Calculated properties

- decomposition of surface-bound CH3CH2CH to surface-bound CH3CH2C and hydrogen adatom on Rh(100): r2SCAN+rVV10//rev-vdW-DF2 (remark: the same calculation in rev-vdW-DF2 missed its lab check) activation energy (E_a) relative to the adsorbed reactant state 0.05 eV
- surface reaction CH3Br(a) → CH3(a) + Br(a) on the Si termination of HfSi(210) (unit cell axes b < c < a): RPBE//rev-vdW-DF2 activation energy (E_a) relative to the adsorbed reactant state 0.80 eV, E_TS − E(gas-phase reactant) 0.49 eV
- the reaction CH3CCHC(CH3)O* → CH3CCHCCH3* + O* on Al/Cu-terminated θ-CuAl2(101): rev-vdW-DF2 (remark: this method missed its lab check; the surface itself rearranges) activation energy (E_a) relative to the adsorbed reactant state 0.63 eV
- reaction Hf(CH2)(CH3)Cp2* → Hf(CH3)Cp2* + CH2* on Hf/N-terminated HfN(100): RPBE//rev-vdW-DF2 activation energy (E_a) relative to the adsorbed reactant state 1.72 eV
- the reaction HCHO* → HCO* + H* on Ru(0001) precovered with 1.3 PhEt per nm², 1.59 nm² cell, PhEt: ethylbenzene: rev-vdW-DF2 (remark: this method missed its lab check on clean surfaces' barriers) activation energy (E_a) relative to the adsorbed reactant state 0.16 eV
- MoOCl4(ads) → MoCl4(ads) + O(ads) on Mo(110) at a CO precoverage of 5.3 nm⁻², 1.12 nm² cell: rev-vdW-DF2 (remark: this method missed its lab check on clean surfaces' barriers; a pose with a barely broken bond is lower; an adsorbed state may be short-lived; it may split as it lands; the saddle has no imaginary mode on a rigid slab; the layer rearranges into a higher form than its reference, and a lower one may exist; further bonds break past the saddle) activation energy (E_a) relative to the adsorbed reactant state 0.00 eV
- decomposition of surface-bound H2O2 to surface-bound OOH and hydrogen adatom on Pt(111): optB88-vdW//rev-vdW-DF2 (remark: the same calculation in rev-vdW-DF2 missed its lab check) activation energy (E_a) relative to the adsorbed reactant state 0.58 eV, E_TS − E(gas-phase reactant) 0.06 eV
- reaction (Cp)* → CHCHCHCHCH* on Al-terminated Ni2Al3(10-11): optB88-vdW//rev-vdW-DF2 (remark: the same calculation in rev-vdW-DF2 missed its lab check) activation energy (E_a) relative to the adsorbed reactant state 1.63 eV